Calculated properties

At the EAM (force field) level, the (11-20) surface of FeCo7 (space group P-6m2) (4.9 Å film) shows an E<sub>surf</sub> of 2.2 J/m2. At the r²SCAN level, the (10-10) surface plane of D019 Ti<sub>3</sub>In (5.1 Å film) shows an E<sub>surf</sub> of 1.7 J/m2. According to r²SCAN+D3(BJ)+SOC, the (001) surface plane of MgLa<sub>3</sub>Al (space group Cmcm, No. 63) (10.9 Å film) has an E<sub>surf</sub> of 0.9 J/m2. At the HSE06 level, the (101) surface plane of Au<sub>2</sub>Sn (space group I4/mmm, No. 139) (6.8 Å film) (remark: doubtful: it includes the strain energy of another functional's geometry) shows an E<sub>surf</sub> of 0.5 J/m2.